crystal & symmetry & case & method & remark & result \\
\hline
wollastonite (CaSiO3) & #2 & lithium-on-calcium substitution, on the 2i (0.03, 0.25, 0.01) site & r²SCAN with HSE06 band edges & further charges may be stable & ε(0/-1) − Ev 2.02 eV; Ec − ε(0/-1) 4.64 eV \\
LaMg2NbN4 & Pmn21 & Ti on Nb's site & r²SCAN with HSE06 band edges & - & PL band width W(300 K) for electron capture by the 0 state 0.38 eV \\
chalcopyrite ZnSiAs2 & - & zinc-on-silicon antisite, under the most favorable growth conditions for the defect & r²SCAN with HSE06 band edges & - & defect formation energy ΔHD,q (q = 0, EF = EV) 1.25 eV; defect formation energy ΔHD,q (q = -1, EF = EV) 1.38 eV; defect formation energy ΔHD,q (q = -2, EF = EV) 1.82 eV \\
HfCo0.767Rh0.233 & #221 & random-alloy phase & DFT (r2SCAN) & - & cell volume per atom 16 Å³/atom \\
Ca1 O24 P6 Ti4 & #148 & (0001) surface plane, terminated by Ti over 3 O, from the bulk band edges & DFT (r2SCAN) & - & ionization potential 8.9 eV \\
Ba1 O4 Tm2 & #62 & neutral missing oxygen atom, O-rich chemical potential, lattice site 4c, frac. coords. [0.29, 0.25, 0.85] & DFT (r2SCAN) & - & E_form 7.2 eV \\
ZnRh2O4 & Fd-3m & interstitial H, in the growth that favours it most & r²SCAN with HSE06 band edges & - & defect formation energy ΔHD,q (q = +1, EF = EV) 0.55 eV; defect formation energy ΔHD,q (q = 0, EF = EV) 2.48 eV; defect formation energy ΔHD,q (q = -1, EF = EV) 4.62 eV \\
Mn3 Nb2 Ni1 & #194 & (0001) surface plane, terminated by Nb over 3 Mn & DFT (r2SCAN) & - & work function 3.3 eV \\
Al1 Bi1 Ir1 O6 & #163 & (10-10) surface plane, terminated by Al (out of AlIr) over a half-occupied layer of O, a half-occupied layer of O, Ir (out of AlIr) and Bi2O4 & DFT (r2SCAN) & - & site-projected magnetic moment of the outermost Ir atoms 1.06 μ_B \\
Ba2 Hf1 O4 & #139 & missing oxygen atom, crystallographic site 4e, x/a = 0, y/b = 0, z/c = 0.16 & r²SCAN with HSE06 band edges & further charges may be stable & free-to-bound emission linewidth at 300 K (hole capture in charge state +1) 0.51 eV \\
wurtzite GaN & - & fluorine-on-nitrogen substitution next to a tin-on-gallium substitution & DFT (r2SCAN) & - & metastable ε(+3/+2) − Ev 0.73 eV; metastable ε(+2/+1) − Ev 0.63 eV \\
O3 Ti1 Tl2 & #62 & (100) surface plane, terminated by O over TlO & DFT (r2SCAN) & - & calculated surface bandgap Eg 2.36 eV \\